Formula, Symmetry, Functional, DOS near EF (about ±0.4 eV) [states/eV per atom]
ZrNi2Si2, I4/mmm, HISS, 0.360
Y4ZnGa3, Pmm2, GAM, 1.073